DFT results

BaSrHfPbO6 (space group Pmm2), on the lattice of BaSrHfTiO6 | vdW-DF2 | theoretical minimum direct band gap: 1.956 eV
MnSe (space group P63/mmc) | DFT-PBE | lowest ω_opt(Γ) (< 0 if imaginary): 83.45 cm⁻¹
RbI (rubidium iodide) (space group Fm-3m, cubic), in the KI lattice | RPBE | harmonic mean of the directional hole effective masses: 1.216 m_0
LuAlO3 (LuAP) (space group R3c, rhombohedral), -0.8% isotropic strain within the (0001) plane | DFT-PBEsol | mean atomic volume: 9.9 A^3/atom